When I4/mmm K2MgH4(001) on an I-4m2 KGa3(112) substrate is calculated with r²SCAN+rVV10 with HSE06 band edges, the valence-band offset (film minus the substrate) is -2.29 eV and the conduction-band offset (film minus the substrate) is 1.80 eV.
When Fm-3m Ag(111)/P63/mmc K3P(0001) is calculated with r²SCAN+rVV10, the minimum atom–atom distance between film and substrate is 2.64 Å and the interface dipole (ID) is 3.17 eV.
We ran r²SCAN+rVV10 on P63/mmc NiSb(10-10)/F-43m AlP(110), lattice match 4 and found that its minimum atom–atom distance between film and substrate is 2.41 Å and its interface dipole (ID) is -0.0873 eV.
We ran r²SCAN+rVV10 with HSE06 band edges on Fd-3m C(111) on an I-42d CuInS2(101) substrate and found that its valence-band offset (film minus the substrate) is -0.776 eV and its conduction-band offset (film minus the substrate) is 3.34 eV.